Q: What does HISS give for an N dangling bond (backed by three Ga) with added H near the interface of Al2O3 on GaN(0001) (interface 2 (Al<sub>2</sub>O<sub>3</sub> on N-polar GaN(000-1)), 1.3 Å into the GaN) (remark: one site in one model; a lower structure may be missing; not checked against measurements)?
A: The binding energy with respect to atomic H (positive = exothermic binding), q = 0 → 0 is 4.84 eV, the binding energy (BE) relative to gas-phase atomic H (E<sub>F</sub> − E<sub>VBM</sub> = 0 in GaN, positive means bound) is 4.84 eV, the energy gain on capture of a neutral H atom from vacuum (Fermi level at the centre of the GaN gap, positive if exothermic) is 4.60 eV and the binding energy relative to an isolated H atom with the Fermi level at the conduction band minimum of GaN (positive = bound) is 2.57 eV.

Q: What does HISS give for a regular Si-Si bond with added H near the interface of SiO2 on Si(001) (at a depth of 0.2 Å in amorphous SiO<sub>2</sub> from interface 2) (remark: one site in one model; the passivant doesn't stay bonded at the defect; the defect moves or rebonds away from this site; not checked against measurements)?
A: The binding energy with respect to atomic H (positive = exothermic binding), q = 0 → 0 is 1.21 eV, the binding energy referenced to a single H atom in vacuum (p-type limit with E<sub>F</sub> at the Si VBM, positive for exothermic binding) is 2.14 eV and the dissociation energy to release a free H atom with the Fermi level at midgap of Si (positive if bound) is 1.43 eV.

Task: estimate the hybrid DFT (HSE06) result for a Si dangling bond (backed by two Si and one Ge) with added H near the interface of SiO2 on Si0.75Ge0.25(110) strained to Si (0.9 Å into the Si0.75Ge0.25 from interface 2) (remark: one site in one model; a lower structure may be missing; this method missed its lab check).
Answer: binding energy with respect to atomic H (positive = exothermic binding), q = 0 → 0 3.31 eV, binding energy (BE) relative to gas-phase atomic H (E<sub>F</sub> − E<sub>VBM</sub> = 0 in Si<sub>0.75</sub>Ge<sub>0.25</sub>, positive means bound) 3.31 eV, energy gain on capture of a neutral H atom from vacuum (Fermi level at the centre of the Si<sub>0.75</sub>Ge<sub>0.25</sub> gap, positive if exothermic) 3.31 eV and binding energy relative to an isolated H atom with the Fermi level at the conduction band minimum of Si<sub>0.75</sub>Ge<sub>0.25</sub> (positive = bound) 3.31 eV

Q: What does HISS give for Ge on Ga's site with added H near the interface of amorphous Al2O3 on amorphous InGaZnO4 (2.2 Å into the amorphous InGaZnO4 from interface 1) (remark: one site in one model; not checked against measurements)?
A: The binding energy of H relative to a free H atom (positive if bound), Fermi level at the VBM of amorphous InGaZnO<sub>4</sub> is 6.38 eV, the H binding energy with E<sub>F</sub> at midgap of a-InGaZnO<sub>4</sub> (free-atom reference, positive = bound) is 4.60 eV and the energy required to remove the H atom to a free atom, with the Fermi level at the CBM of amorphous InGaZnO<sub>4</sub> is 2.83 eV.

Task: estimate the hybrid DFT (HSE06) result for near-interfacial V_O (H added) in Al<sub>2</sub>O<sub>3</sub>/Si(001) (0.2 Å into the amorphous Al2O3 from interface 1, the upper (001) face of Si against Al2O3) (remark: one site in one model; its depth differs with its charge; not checked against measurements).
Answer: binding energy relative to an isolated H atom with the Fermi level at the Si conduction band minimum (positive = bound) 1.77 eV

Task: estimate the hybrid DFT (HSE06) result for missing O atom with H added, near the boundary of amorphous SiO<sub>2</sub> on amorphous InGaZnO<sub>4</sub> (at a depth of 2.2 Å in amorphous InGaZnO<sub>4</sub> from interface 1) (remark: one site in one model; a lower structure may be missing; the passivant doesn't stay bonded at the defect; includes a wider rearrangement of the stack; its depth differs with its charge; not checked against measurements).
Answer: binding energy with respect to atomic H (positive = exothermic binding), q = +2 → +2 1.94 eV, binding energy of H relative to a free H atom (positive if bound), Fermi level at the VBM of amorphous InGaZnO<sub>4</sub> 5.73 eV and H binding energy with E<sub>F</sub> at midgap of a-InGaZnO<sub>4</sub> (free-atom reference, positive = bound) 4.41 eV

Task: estimate the HISS result for N on O's site with added H near the interface of amorphous Al2O3 on bixbyite In2O3(001) (7.2 Å into the bixbyite In2O3 from interface 1) (remark: one site in one model; the passivant doesn't stay bonded at the defect; not checked against measurements).
Answer: binding energy with respect to atomic H (positive = exothermic binding), q = +2 → +2 3.20 eV and binding energy with respect to atomic H (positive = exothermic binding), q = +1 → +1 3.93 eV

Task: estimate the hybrid DFT (HSE06) result for P on Si's site with added H near the interface of HfO2/SiO2 on Si0.75Ge0.25(001) strained to Si (3.1 Å into the Si0.75Ge0.25 from interface 1, the upper (001) face of Si0.75Ge0.25 against SiO2) (remark: one site in one model; the passivant doesn't stay bonded at the defect; not checked against measurements).
Answer: binding energy (BE) relative to gas-phase atomic H (E<sub>F</sub> − E<sub>VBM</sub> = 0 in Si<sub>0.75</sub>Ge<sub>0.25</sub>, positive means bound) 1.19 eV, energy gain on capture of a neutral H atom from vacuum (Fermi level at the centre of the Si<sub>0.75</sub>Ge<sub>0.25</sub> gap, positive if exothermic) 1.64 eV and binding energy relative to an isolated H atom with the Fermi level at the conduction band minimum of Si<sub>0.75</sub>Ge<sub>0.25</sub> (positive = bound) 2.10 eV

Task: estimate the hybrid DFT (HSE06) result for Ge on Zn's site with added H near the interface of amorphous Al2O3 on amorphous InGaZn4O7 (2.3 Å into the amorphous InGaZn4O7 from interface 1) (remark: one site in one model; includes a wider rearrangement of the stack; not checked against measurements).
Answer: binding energy with respect to atomic H (positive = exothermic binding), q = +2 → +2 1.12 eV and energy required to remove the H atom to a free atom, with the Fermi level at the CBM of amorphous InGaZn<sub>4</sub>O<sub>7</sub> 2.24 eV

Q: What does HISS give for Sn_In-H complex near the a-HfO<sub>2</sub>/a-In<sub>2</sub>O<sub>3</sub> interface (at a depth of 0.3 Å in amorphous In<sub>2</sub>O<sub>3</sub> from interface 1) (remark: one site in one model; not checked against measurements)?
A: The binding energy with respect to atomic H (positive = exothermic binding), q = +1 → +1 is 1.47 eV.

Task: estimate the HSE06+D3(BJ) result for a Se vacancy with added H near the interface of amorphous HfO2 on monolayer WSe2 (interface 1, 1.6 Å deep in the monolayer WSe<sub>2</sub>) (remark: one site in one model; the passivant doesn't stay bonded at the defect; its depth differs with its charge; not checked against measurements).
Answer: binding energy (positive if bound) relative to a free H atom (Fermi level at the VBM of monolayer WSe2) 3.29 eV

Q: What does hybrid DFT (HSE06) give for missing O atom with H added, near the boundary of amorphous Al<sub>2</sub>O<sub>3</sub> on amorphous InGa<sub>3</sub>Zn<sub>2</sub>O<sub>8</sub> (at a depth of 1.1 Å in amorphous InGa<sub>3</sub>Zn<sub>2</sub>O<sub>8</sub> from interface 1) (remark: one site in one model; a lower structure may be missing; the passivant doesn't stay bonded at the defect; includes a wider rearrangement of the stack; an unsure charge correction; not checked against measurements)?
A: The binding energy of H relative to a free H atom (positive if bound), Fermi level at the VBM of amorphous InGa<sub>3</sub>Zn<sub>2</sub>O<sub>8</sub> is 5.88 eV, the H binding energy with E<sub>F</sub> at midgap of a-InGa<sub>3</sub>Zn<sub>2</sub>O<sub>8</sub> (free-atom reference, positive = bound) is 4.45 eV and the energy required to remove the H atom to a free atom, with the Fermi level at the CBM of amorphous InGa<sub>3</sub>Zn<sub>2</sub>O<sub>8</sub> is 3.02 eV.

Q: What does DFT (r2SCAN) give for Sn_Ga-H complex near the a-HfO<sub>2</sub>/a-InGa<sub>3</sub>Zn<sub>2</sub>O<sub>8</sub> interface (at a depth of 2.6 Å in amorphous InGa<sub>3</sub>Zn<sub>2</sub>O<sub>8</sub> from interface 1) (remark: one site in one model; includes a wider rearrangement of the stack; not checked against measurements)?
A: The binding energy of H relative to a free H atom (positive if bound), Fermi level at the VBM of amorphous InGa<sub>3</sub>Zn<sub>2</sub>O<sub>8</sub> is 5.17 eV, the H binding energy with E<sub>F</sub> at midgap of a-InGa<sub>3</sub>Zn<sub>2</sub>O<sub>8</sub> (free-atom reference, positive = bound) is 4.32 eV and the energy required to remove the H atom to a free atom, with the Fermi level at the CBM of amorphous InGa<sub>3</sub>Zn<sub>2</sub>O<sub>8</sub> is 3.46 eV.

Task: estimate the HISS result for missing O atom with H added, near the boundary of amorphous HfO<sub>2</sub> on amorphous In<sub>3</sub>GaZn<sub>2</sub>O<sub>8</sub> (at a depth of 5.1 Å in amorphous HfO<sub>2</sub> from interface 1) (remark: one site in one model; the defect moves or rebonds away from this site; a lower structure may be missing; not checked against measurements).
Answer: energy required to remove the H atom to a free atom, with the Fermi level at the CBM of amorphous In<sub>3</sub>GaZn<sub>2</sub>O<sub>8</sub> 2.58 eV

Q: What does DFT (r2SCAN) give for Al_Zn-H complex near the a-HfO<sub>2</sub>/a-InGaZn<sub>4</sub>O<sub>7</sub> interface (at a depth of 2.3 Å in amorphous InGaZn<sub>4</sub>O<sub>7</sub> from interface 1) (remark: one site in one model; not checked against measurements)?
A: The binding energy of H relative to a free H atom (positive if bound), Fermi level at the VBM of amorphous InGaZn<sub>4</sub>O<sub>7</sub> is 4.14 eV, the H binding energy with E<sub>F</sub> at midgap of a-InGaZn<sub>4</sub>O<sub>7</sub> (free-atom reference, positive = bound) is 3.48 eV and the energy required to remove the H atom to a free atom, with the Fermi level at the CBM of amorphous InGaZn<sub>4</sub>O<sub>7</sub> is 2.82 eV.

Q: What does DFT (r2SCAN) give for missing O atom with H added, near the boundary of amorphous Al<sub>2</sub>O<sub>3</sub> on amorphous In<sub>3</sub>GaZn<sub>2</sub>O<sub>8</sub> (at a depth of 0.6 Å in amorphous In<sub>3</sub>GaZn<sub>2</sub>O<sub>8</sub> from interface 2) (remark: one site in one model; a lower structure may be missing; the passivant doesn't stay bonded at the defect; not checked against measurements)?
A: The binding energy of H relative to a free H atom (positive if bound), Fermi level at the VBM of amorphous In<sub>3</sub>GaZn<sub>2</sub>O<sub>8</sub> is 4.11 eV and the H binding energy with E<sub>F</sub> at midgap of a-In<sub>3</sub>GaZn<sub>2</sub>O<sub>8</sub> (free-atom reference, positive = bound) is 3.52 eV.

Task: estimate the HISS result for an N dangling bond (backed by two Si) with added H near the interface of Si3N4 on Si(001) (4.1 Å into the amorphous Si3N4 from interface 2) (remark: one site in one model; a lower structure may be missing; not checked against measurements).
Answer: binding energy with respect to atomic H (positive = exothermic binding), q = 0 → 0 4.73 eV, binding energy referenced to a single H atom in vacuum (p-type limit with E<sub>F</sub> at the Si VBM, positive for exothermic binding) 4.61 eV, dissociation energy to release a free H atom with the Fermi level at midgap of Si (positive if bound) 3.90 eV and binding energy relative to an isolated H atom with the Fermi level at the Si conduction band minimum (positive = bound) 3.20 eV

Q: What does DFT (r2SCAN) give for Sn_Ga-H complex near the a-HfO<sub>2</sub>/a-InGaZnO<sub>4</sub> interface (at a depth of 2.9 Å in amorphous InGaZnO<sub>4</sub> from interface 1) (remark: one site in one model; not checked against measurements)?
A: The binding energy of H relative to a free H atom (positive if bound), Fermi level at the VBM of amorphous InGaZnO<sub>4</sub> is 4.63 eV, the H binding energy with E<sub>F</sub> at midgap of a-InGaZnO<sub>4</sub> (free-atom reference, positive = bound) is 3.88 eV and the energy required to remove the H atom to a free atom, with the Fermi level at the CBM of amorphous InGaZnO<sub>4</sub> is 3.12 eV.

Task: estimate the hybrid DFT (HSE06) result for a threefold-coordinated Ge site (two Ge neighbors, one O neighbor) with H added to its dangling bond near the Al<sub>2</sub>O<sub>3</sub>/Ge(001) boundary (0.8 Å into the germanium from its upper (001) interface with Al<sub>2</sub>O<sub>3</sub> (interface 1)) (remark: one site in one model; a lower structure may be missing; not checked against measurements).
Answer: binding energy with respect to atomic H (positive = exothermic binding), q = 0 → 0 3.10 eV, binding energy referenced to a single H atom in vacuum (p-type limit with E<sub>F</sub> at the Ge VBM, positive for exothermic binding) 3.10 eV, dissociation energy to release a free H atom with the Fermi level at midgap of Ge (positive if bound) 2.87 eV and binding energy relative to an isolated H atom with the Fermi level at the Ge conduction band minimum (positive = bound) 2.53 eV

Q: What does HISS give for an O vacancy with added H near the interface of amorphous Al2O3 on amorphous SiO2 (0.6 Å into the amorphous Al2O3 from interface 1) (remark: one site in one model; not checked against measurements)?
A: The binding energy with respect to atomic H (positive = exothermic binding), q = 0 → 0 is 1.29 eV.

Q: What does HISS give for a Si dangling bond (backed by two Si and one O) with added H near the interface of HfO2/SiO2 on Si(001) (0.5 Å deep in Si, interface 4, bottom Si(001)/SiO<sub>2</sub> interface) (remark: one site in one model; a lower structure may be missing; the same calculation in HSE06 missed its lab check)?
A: The binding energy with respect to atomic H (positive = exothermic binding), q = 0 → 0 is 3.70 eV, the binding energy referenced to a single H atom in vacuum (p-type limit with E<sub>F</sub> at the Si VBM, positive for exothermic binding) is 3.35 eV, the dissociation energy to release a free H atom with the Fermi level at midgap of Si (positive if bound) is 3.70 eV and the binding energy relative to an isolated H atom with the Fermi level at the Si conduction band minimum (positive = bound) is 3.70 eV.

Q: What does DFT (r2SCAN) give for an As dangling bond (backed by two Ga and one As) with added H near the interface of Al2O3 on As-terminated GaAs(001) (GaAs side of interface 2 with Al<sub>2</sub>O<sub>3</sub> (lower GaAs(001) face, As-terminated), distance 1.2 Å) (remark: one site in one model; a lower structure may be missing; not checked against measurements)?
A: The binding energy (BE) relative to gas-phase atomic H (E<sub>F</sub> − E<sub>VBM</sub> = 0 in GaAs, positive means bound) is 2.26 eV, the energy gain on capture of a neutral H atom from vacuum (Fermi level at the centre of the GaAs gap, positive if exothermic) is 1.83 eV and the binding energy relative to an isolated H atom with the Fermi level at the conduction band minimum of GaAs (positive = bound) is 1.40 eV.

Q: What does HISS give for an As dangling bond (backed by one As, one Ga and one In) with added H near the interface of Al2O3 on As-terminated In0.5Ga0.5As(001) (0.9 Å into the In0.5Ga0.5As from interface 1, the upper As-terminated (001) face of In0.5Ga0.5As against Al2O3) (remark: one site in one model; a lower structure may be missing; not checked against measurements)?
A: The energy gain on capture of a neutral H atom from vacuum (Fermi level at the centre of the In<sub>0.5</sub>Ga<sub>0.5</sub>As gap, positive if exothermic) is 2.83 eV.

Task: estimate the DFT (r2SCAN) result for N on C's site with added H near the interface of SiO2 on 4H-SiC(11-20) (2.4 Å into the 4H-SiC from interface 1) (remark: one site in one model; not checked against measurements).
Answer: binding energy with respect to atomic H (positive = exothermic binding), q = +1 → +1 1.77 eV

Q: What does DFT (r2SCAN) give for an As dangling bond (backed by three Ga) with added H near the interface of HfO2 on GaAs(110) (interface 1 (upper (110) face of GaAs under HfO<sub>2</sub>), 0.9 Å into GaAs) (remark: one site in one model; a lower structure may be missing; not checked against measurements)?
A: The binding energy (BE) relative to gas-phase atomic H (E<sub>F</sub> − E<sub>VBM</sub> = 0 in GaAs, positive means bound) is 2.24 eV, the energy gain on capture of a neutral H atom from vacuum (Fermi level at the centre of the GaAs gap, positive if exothermic) is 1.82 eV and the binding energy relative to an isolated H atom with the Fermi level at the conduction band minimum of GaAs (positive = bound) is 1.39 eV.